Computed values

LAK on r²SCAN geometries gives GaN (P63mc) with Sn on 2.78% of the N sites (1.2×10²¹ cm⁻³) (periodic array of neutral dopants, at the undoped r2SCAN lattice, no spin-orbit coupling) (remark: not checked against measurements) a calculated first moment of the minority-spin Sn p-derived in-gap band, measured from the VBM of 1.80 eV, a calculated bottom of the Sn p in-gap level in the minority-spin channel, referenced to the valence band maximum of 1.36 eV, a calculated E_top(Sn p, minority spin, in gap) − E_VBM of 2.37 eV, a percent occupancy of the minority-spin Sn p level in the forbidden gap of 67 % and a fraction of the minority-spin Sn p in-gap state localized on Sn of 35 %.